Calculated properties

C in place of Si close to the boundary between the SiO2 film and the 4H-SiC(1-100) substrate, 1.1 Å into the 4H-SiC from interface 1, at a site bonded to 3 C + 1 O
functional: HSE06
remark: one site in one model; one charge is only metastable; this method missed its lab check; includes rebonding
vertical level above valence band of 4H-SiC (charge +1 to 0): 1.53 eV
relaxation energy after the vertical transition (charge +1 to 0): 1.71 eV
mass-weighted displacement ΔQ between the charge states (+1/0): 3.3 amu^½ Å